Computed values

PBEsol predicts that the 180° domain wall on the (11-20) plane in wurtzite MgSe (the armchair inversion boundary) (remark: not checked against measurements) has a wall energy of 85.8 mJ/m², a barrier for the whole wall to move one step of 87.4 mJ/m² and a change in polarization across the wall of 99.9 μC/cm².
PBEsol gives the band of the Si-H stretch of SiH bonded to Ge and two Si (one mode per cell) at the reacting site before the step Cl* + H* → HCl(g) (at two bonded surface atoms (Ge-Cl and Ge-H)) on H/Si(110) (H-capped everywhere but the reacting site) (1.3 nm² cell) (remark: not checked against measurements) an infrared intensity (per cell, field normal to the surface) of 4.7 km/mol.
r²SCAN+rVV10 gives antipolar orthorhombic Pbca ZrO₂ (stress-free) an effective coordination number of Zr of 6.8, a mean bond length of Zr of 2.150 Å, an effective coordination number of O of 3.5 and a mean bond length of O of 2.148 Å.
scalar-relativistic Hartree-Fock gives an isolated neutral Nb–Mo atom pair (lowest electronic state found, head-on collision, by centre-of-mass energy) (remark: not checked against measurements) a distance of closest approach (at 3000 eV) of 0.4733 Å.
PBE0-D3(BJ) gives the gas-phase reaction Zn(OtBu)2 + H2S → Zn(OtBu)(SH) + tBuOH (remark: not checked against measurements) a reaction enthalpy at 298 K of -60.7 kJ/mol and a reaction entropy at 298 K and 1 bar of 33 J/(mol K).
optB86b-vdW on r²SCAN geometries predicts that vacancy-assisted W migration in Ta (Im-3m, No. 229) (on Ta's site, paired with a vacancy of Ta) (remark: the same calculation in r2SCAN missed its lab check on differences between solutes) has an activation energy of diffusion with equilibrium vacancies of 4.57 eV and an activation energy of diffusion at a fixed vacancy concentration of 1.38 eV.
HSE06 + transition-state theory with a kT/h prefactor predicts that regular O site near the interface between amorphous InGaZn₄O₇ and amorphous HfO₂ on top of it (5.5 Å into the amorphous HfO2 from interface 2, total charge +1, reaction: among the atoms of O-H, a step that breaks O-H, O-Hf, Hf-H and Hf-O and forms Ga-O, O-Hf, O-Hf, Hf-O, Hf-O, Hf-O and O-H) (remark: one path at one site in one model; a more direct path may be much lower; an end point may not be fully relaxed; not checked against measurements) has a log10 of the zero-point-corrected forward rate per second (at 125 °C) of 10.0, a log10 of the zero-point-corrected forward rate per second (at 400 °C) of 11.4, a log10 of the zero-point-corrected reverse rate per second (at 125 °C) of -7.1 and a log10 of the zero-point-corrected reverse rate per second (at 400 °C) of 1.3.
r2SCAN gives an O atom (bonded to 1 In and 2 Ga; 3.22 Å from the defect) at an O vacancy (charge 0; the missing O was bonded to 2 In and 1 Ga; nearest metals In at 1.9 Å, In at 1.9 Å, Ga at 3.0 Å, In at 3.1 Å and Ga at 3.5 Å) in amorphous InGaZnO₄ (remark: such values missed their lab check; a learned potential made the glass) a quadrupole coupling C_Q of ¹⁷O of 5.70 MHz and a field-gradient asymmetry η of 0.22.
rev-vdW-DF2//r²SCAN+rVV10 gives the reaction NMe2* → NMe* + CH3* (ligand's decomposition on a metal; following HNMe2 → NMe2* + H) on clean Ir(111) (1.02 nm² cell) (remark: not checked against measurements) a reaction energy of -0.30 eV and a reaction energy (to the product, at the best site found) of -0.51 eV.
PBEsol predicts that the band of the Si-O stretch of OH bonded to Si (mixed with the motion of the slab's own bonds; the higher in wavenumber of 2 such; one mode per cell) at the reacting site before the step O-H* + SiHCl3 → O-SiHCl2* + HCl on amorphous SiO₂ with 4.1 OH/nm² (1.5 nm² cell) (remark: one small patch, and a learned potential made the glass) has a mean length of the stretching bonds of 1.629 Å.
PBE0-D3(BJ)//ωB97X-D3(BJ) gives the reaction SiF₃I(g) + e⁻ → SiF₂I⁺(g) + F(g) + 2e⁻ (remark: not checked against measurements) a thermochemical threshold energy at 0 K of 14.68 eV.
rev-vdW-DF2 gives one S atom filling a single Ni vacancy 1.7 Å beneath the Ni/Si-terminated (111) facet of NiSi (axes b < a < c, S relaxes off the site) (remark: this method missed its lab check on pure metals; a host atom moved far off its site; metastable, as the impurity lies lower away from the site) a substitution energy (S taken from gaseous H2S minus H2, Ni returned to ferromagnetic solid Ni) of 1.36 eV and a segregation energy (from the like site 4.0 Å deep, negative if this site is favored) of -1.44 eV.
optB88-vdW//rev-vdW-DF2 predicts that H₂ on acac-precovered Rh(111) (2.5 acac/nm²) (1.57 nm² cell, acac: acetylacetonate) (remark: the same calculation in rev-vdW-DF2 missed its lab check on clean surfaces; it may split as it lands; the clean surface's cell may differ in width) has a change in adsorption energy from the clean surface (positive if weaker) of 0.10 eV.
RPBE//rev-vdW-DF2 gives cleavage of Ir(CH₂CHCH₂)(CO)₃* into Ir(CH₂CHCH₂)(CO)₂* and CO* on IrSi(011) terminated by Si (axis convention b < a < c) (remark: this method puts whole depositions too far uphill) a reaction energy (each species adsorbed separately) of -0.72 eV.
LAK ΔSCF on r²SCAN geometries gives an In atom (with a share of the trapped electrons; neighbours O at 2.23, 2.31, 2.33, 2.33 and 2.41 Å; nearest metal In at 2.94 Å; 1.62 Å from the defect) at an O vacancy (charge 0; the missing O was bonded to 2 In and 1 Ga; nearest metals In at 1.6 Å, In at 1.8 Å, Ga at 2.8 Å, In at 3.2 Å and In at 3.9 Å) in amorphous In-Ga-Zn oxide (In:Ga:Zn = 4:1:1) (remark: not checked against measurements; a learned potential made the glass; includes a lasting rearrangement of the glass) a core-level In 3d binding-energy shift (relative to its element's mean in the defect-free film) of 0.02 eV.
r²SCAN on HSE06 geometries predicts that Fe at the Al position in α-Al₂O₃ (charge +2, spin 3/2, about C3 symmetry, nucleus: Fe with 6 O at 1.80 to 1.91 Å, part of the defect and with the most spin) (remark: transition-metal guests' couplings missed their lab check; the orbital term is left out, and may be large) has an isotropic ⁵⁷Fe hyperfine coupling a of -11.8 MHz and an axial ⁵⁷Fe hyperfine coupling b (A∥ = a + 2b) of 0.05 MHz.